DFT results

Calculations on Pr2Mn4Co13 (P1) (no spin) with r2SCAN meta-GGA yield an atomic volume of 12.3 Å^3/atom.

With r²SCAN+rVV10, we obtain for ditungsten trinitride (W2N3) (P63/mmc) an enthalpy of formation of -0.24 eV per atom.